Computed values

We ran the study of a defect (r2SCAN, against HSE06's band edges) on interstitial H in Cd1 Ir2 Se4 (space group Fd-3m) and found that its ΔE_f of the defect at midgap under optimal growth conditions for its formation is 1.87 eV.
We ran the study of a defect (r2SCAN, against HSE06's band edges) on interstitial H in Cd1 Rh2 Se4 (space group Fd-3m) and found that its ΔE_f of the defect at midgap under optimal growth conditions for its formation is 1.59 eV.
When Tl replacing Pb in O5 Pb2 Te1 (space group C2/c) is calculated with the study of a defect (r2SCAN, against HSE06's band edges, with one trapped carrier's self-interaction removed), the ΔE_f of the defect at midgap under optimal growth conditions for its formation is 0.34 eV, the E_peak of the acceptor emission is 1.31 eV and the classical capture barrier is 0.50 eV.
We ran the study of a defect (r2SCAN+rVV10, against HSE06's band edges, with one trapped carrier's self-interaction removed) on Se replacing Br in Br3 In1 Mg1 (space group Pnma) and found that its ΔE_f of the defect at midgap under optimal growth conditions for its formation is 0.84 eV, its E_peak of the acceptor emission is 0.44 eV and its classical capture barrier is 0.06 eV.
We ran the study of a defect (r2SCAN, against HSE06's band edges) on P replacing S in Ca1 Cu2 S2 (space group P-3m1) and found that its ΔE_f of the defect at midgap under optimal growth conditions for its formation is 0.93 eV.
We ran the study of a defect (r2SCAN+rVV10, against HSE06's band edges) on Sb replacing Te in C1 N2 Sr8 Te7 (space group R-3m) and found that its ΔE_f of the defect at midgap under optimal growth conditions for its formation is 0.45 eV, its defect-related photoluminescence (PL) peak energy is 1.14 eV and its classical capture barrier is 0.80 eV.
When interstitial H in Ir1 Na1 S2 (space group R-3m) is calculated with the study of a defect (r2SCAN, against HSE06's band edges), the ΔE_f of the defect at midgap under optimal growth conditions for its formation is 2.01 eV and the H⁺ interstitial formation energy at the valence band edge is 0.93 eV.
When interstitial H in tetragonal CsPb2Cl5 is calculated with the study of a defect (r2SCAN, against HSE06's band edges), the ΔE_f of the defect at midgap under optimal growth conditions for its formation is 1.55 eV.
We ran the study of a defect (r2SCAN, against HSE06's band edges) on interstitial H in Ag1 Be2 In1 Te4 (space group I-4) and found that its ΔE_f of the defect at midgap under optimal growth conditions for its formation is 1.88 eV and its H⁺ interstitial formation energy at the valence band edge is 1.07 eV.
We ran the study of a defect (r2SCAN+rVV10, against HSE06's band edges) on Sb on Te's site in KLiTe (space group P4/nmm) and found that its ΔE_f of the defect at midgap under optimal growth conditions for its formation is 0.44 eV.
When Na replacing Ca in Ca5 Cl4 S3 (space group C2/m) is calculated with the study of a defect (r2SCAN, against HSE06's band edges, with one trapped carrier's self-interaction removed), the ΔE_f of the defect at midgap under optimal growth conditions for its formation is -0.11 eV.
When Tl replacing Pb in tetragonal CsPb2Br5 (space group I4/mcm) is calculated with the study of a defect (r2SCAN+rVV10, against HSE06's band edges, with one trapped carrier's self-interaction removed), the ΔE_f of the defect at midgap under optimal growth conditions for its formation is 0.19 eV.
When interstitial H in Cu1 Se2 Y1 (space group P3m1) is calculated with the study of a defect (r2SCAN, against HSE06's band edges), the ΔE_f of the defect at midgap under optimal growth conditions for its formation is 1.79 eV.
We ran the study of a defect (r2SCAN, against HSE06's band edges) on interstitial H in YScS3 (space group Pnma) and found that its ΔE_f of the defect at midgap under optimal growth conditions for its formation is 1.40 eV.
When Li replacing Zn in Cl2 S2 Zn3 (space group Cm) is calculated with the study of a defect (r2SCAN, against HSE06's band edges, with one trapped carrier's self-interaction removed), the ΔE_f of the defect at midgap under optimal growth conditions for its formation is -0.15 eV.
We ran the study of a defect (r2SCAN, against HSE06's band edges) on interstitial H in O4 Pd1 Se1 (space group C2/c) and found that its ΔE_f of the defect at midgap under optimal growth conditions for its formation is 1.28 eV.
We ran the study of a defect (r2SCAN, against HSE06's band edges) on Be replacing Al in Al2 F3 H3 (space group R-3) and found that its ΔE_f of the defect at midgap under optimal growth conditions for its formation is 1.21 eV.
We ran the study of a defect (r2SCAN, against HSE06's band edges) on interstitial H in As4 Sr1 (space group P4_12_12) and found that its ΔE_f of the defect at midgap under optimal growth conditions for its formation is 1.27 eV.
When N replacing O in In1 O8 Rh1 V2 (space group Pmma) is calculated with the study of a defect (r2SCAN, against HSE06's band edges), the ΔE_f of the defect at midgap under optimal growth conditions for its formation is 2.52 eV, the E_peak of the acceptor emission is 1.24 eV and the classical capture barrier is 1.02 eV.
We ran the study of a defect (r2SCAN+rVV10, against HSE06's band edges) on a vacancy on the S sublattice in S2 Sr1 Tl2 Xe1 (space group R-3m) and found that its ΔE_f of the defect at midgap under optimal growth conditions for its formation is 2.34 eV.
We ran the study of a defect (r2SCAN, against HSE06's band edges) on P replacing S in Al1 Ga1 S3 (space group Cc) and found that its ΔE_f of the defect at midgap under optimal growth conditions for its formation is 0.81 eV.
We ran the study of a defect (r2SCAN, against HSE06's band edges) on Sr replacing La in La2 O2 Te1 (space group I4/mmm) and found that its ΔE_f of the defect at midgap under optimal growth conditions for its formation is -0.82 eV.
We ran the study of a defect (r2SCAN+rVV10, against HSE06's band edges, with one trapped carrier's self-interaction removed) on P on S's site in InGaS3 (space group Cmc21) and found that its ΔE_f of the defect at midgap under optimal growth conditions for its formation is 1.28 eV, its E_peak of the acceptor emission is 1.16 eV and its classical capture barrier is 0.70 eV.
We ran the study of a defect (r2SCAN, against HSE06's band edges) on interstitial H in zinc-blende BeSe (space group F-43m) and found that its ΔE_f of the defect at midgap under optimal growth conditions for its formation is 2.72 eV.
When Pb replacing Bi in Bi2 O6 W1 (space group Pca2_1) is calculated with the study of a defect (r2SCAN, against HSE06's band edges), the ΔE_f of the defect at midgap under optimal growth conditions for its formation is 0.57 eV and the classical capture barrier is 0.20 eV.
We ran the study of a defect (r2SCAN, against HSE06's band edges) on N on O's site in LiAg2PO4 (space group I-4) and found that its ΔE_f of the defect at midgap under optimal growth conditions for its formation is 4.17 eV.
When P on S's site in Cs2Sn2S3 (space group I213) is calculated with the study of a defect (r2SCAN+rVV10, against HSE06's band edges, with one trapped carrier's self-interaction removed), the ΔE_f of the defect at midgap under optimal growth conditions for its formation is 1.12 eV.
We ran the study of a defect (r2SCAN, against HSE06's band edges, with one trapped carrier's self-interaction removed) on Zr replacing Ta in Ir1 O4 Ta1 (space group I4_1md) and found that its ΔE_f of the defect at midgap under optimal growth conditions for its formation is -0.42 eV, its E_peak of the acceptor emission is 1.90 eV and its classical capture barrier is 2.73 eV.
We ran the study of a defect (r2SCAN+rVV10, against HSE06's band edges) on interstitial H in CdSc2Se4 (space group Fd-3m) and found that its ΔE_f of the defect at midgap under optimal growth conditions for its formation is 1.43 eV.
We ran the study of a defect (r2SCAN+rVV10, against HSE06's band edges) on interstitial H in As1 Ca1 Na1 (space group Pnma) and found that its ΔE_f of the defect at midgap under optimal growth conditions for its formation is 1.09 eV.
When interstitial H in Br1 I1 Pb1 (space group Pnma) is calculated with the study of a defect (r2SCAN+rVV10, against HSE06's band edges), the ΔE_f of the defect at midgap under optimal growth conditions for its formation is 1.72 eV.
When interstitial H in Ba2 Bi1 Ca1 I4 Li1 (space group Cmc2_1) is calculated with the study of a defect (r2SCAN, against HSE06's band edges), the ΔE_f of the defect at midgap under optimal growth conditions for its formation is 1.34 eV.